Task: estimate the r2SCAN meta-GGA result for a neutral vacancy on the chromium sublattice (VCr) in cubic CrCo₇ (Fm3̄m) (32-atom cell).
Answer: average displacement of first-nearest-neighbor atoms away from the defect site -0.063 Å and maximum host-atom displacement 0.063 Å

Task: estimate the r2SCAN meta-GGA result for a neutral indium-on-strontium antisite defect (InSr) (12-fold site) in trigonal Sr₉In₃O₂ (P3̄m1) (28-atom cell).
Answer: average displacement of first-nearest-neighbor atoms away from the defect site 0.167 Å and maximum host-atom displacement 0.228 Å